Computed values

We ran r2SCAN+rVV10 on B substituting for Si (site 1 of 2) in Y2Si2O7 (P21/m) (1 in 8) and found that its cell spin magnetic moment is 1 μB and its largest local spin magnetic moment μ_spin is 0.375 μB.
We ran r2SCAN+D3(BJ) on a Bi atom occupying a Se lattice site (Bi_Se) (site 1 of 2) in AlGaMgSe₂Te₂ (#1) (site fraction 1/10) and found that its cell spin magnetic moment is 1 μB and its largest local spin magnetic moment μ_spin is 0.310 μB.
We ran r2SCAN+rVV10 on a neutral Mo-on-S antisite defect (Mo_S) (site 3 of 5) in Mo₃S₅Se (#156) (supercell size: 36 atoms) and found that its cell spin magnetic moment is 2 μB and its largest local spin magnetic moment μ_spin is 1.937 μB.
When a neutral Cr-on-Zn antisite defect (Cr_Zn) (3-fold site) in ZnCrSF₅ (#1) (supercell size: 32 atoms) is calculated with r2SCAN+rVV10, the cell spin magnetic moment is 14 μB and the largest local spin magnetic moment μ_spin is 2.629 μB.
When a neutral F monovacancy (V_F) in GaRbFr₂F₆ (#225) (supercell size: 30 atoms) is calculated with r2SCAN meta-GGA, the cell spin magnetic moment is 1 μB and the largest local spin magnetic moment μ_spin is 0.136 μB.
We ran SOGGA on a N atom occupying an O lattice site (N_O) (site 3 of 3) in CrLa₂O₆ (#15) (site fraction 1/24) and found that its cell spin magnetic moment is 1 μB and its largest local spin magnetic moment μ_spin is 0.529 μB.
When a neutral Ca monovacancy (V_Ca) in Ni₂CaP₂O₈ (#148) (supercell size: 52 atoms) is calculated with WC (remark: doubtful: the moment doesn't fit the electron count, so bands are partly filled on this k-mesh), the cell spin magnetic moment is 1.791 μB and the largest local spin magnetic moment μ_spin is 1.646 μB.
We ran r2SCAN+rVV10 on a neutral Zn monovacancy (V_Zn) in SnZnCoO₄ (#74) (supercell size: 28 atoms) and found that its cell spin magnetic moment is 14 μB and its largest local spin magnetic moment μ_spin is 2.845 μB.
We ran r2SCAN+rVV10 on a Sc atom occupying a Sn lattice site (Sc_Sn) in ilmenite SnZnO₃ (x_Sc = 12.5%) and found that its cell spin magnetic moment is 1 μB and its largest local spin magnetic moment μ_spin is 0.105 μB.
When a Ta atom occupying a Np lattice site (Ta_Np) (next to 4 O and 2 S) in Np₄SO₃ (#221) (x_Ta = 6.25%) is calculated with HSE06 hybrid DFT, the cell spin magnetic moment is 60.96 μB and the largest local spin magnetic moment μ_spin is 3.472 μB.
When In substituting for Pd in K2PdF3Cl (Amm2) (1 in 4) is calculated with r2SCAN meta-GGA, the cell spin magnetic moment is 1 μB and the largest local spin magnetic moment μ_spin is 0.760 μB.
We ran BLYP on a neutral Ga-on-P antisite defect (Ga_P) in AlGa₃PAs₃ (#25) (supercell size: 32 atoms) (remark: doubtful) and found that its cell spin magnetic moment is 0.294 μB and its largest local spin magnetic moment μ_spin is 0.078 μB.
We ran TASK on an Au atom occupying a Mo lattice site (Au_Mo) (6-fold site) in beta′-MoO₃ (site fraction 1/8) and found that its cell spin magnetic moment is 1 μB and its largest local spin magnetic moment μ_spin is 0.817 μB.
We ran DFT-LDA on Pb substituting for P (site 2 of 4) in RuSi4P4 (P1) (1 in 16) (remark: doubtful) and found that its cell spin magnetic moment is 0.357 μB and its largest local spin magnetic moment μ_spin is 0.049 μB.
When a neutral Tl vacancy in Cs2TlCl5 (I4mm) (32-atom cell) is calculated with r2SCAN+rVV10, the cell spin magnetic moment is 1 μB and the largest local spin magnetic moment μ_spin is 0.324 μB.
When neutral interstitial Ti (Tiᵢ) in TiLu₂O₅ (#11) (supercell size: 32 atoms) is calculated with HSE06 hybrid DFT (remark: doubtful: the run may have ended in a false, metastable or unconverged electronic or spin state), the cell spin magnetic moment is 2 μB and the largest local spin magnetic moment μ_spin is 0.556 μB.